First-principles data

HSE06 ΔSCF on r²SCAN+rVV10 geometries gives an Al atom (in C4H10Al; bonded to 2 C, and to 2 O of the surface) of the adsorbed product of the step O-H* + AlEt3 → O-AlEt2* + C2H6 on hydroxyl-terminated α-Al2O3(0001) at a bridging OH coverage of 15.3 nm⁻² (surface coverage 0.73 nm⁻²) (remark: its lab check passed, but had no case like this; the product may have lower forms) a binding energy offset of the aluminum 2p3/2 photoemission peak from the substrate's own peak of -0.44 eV.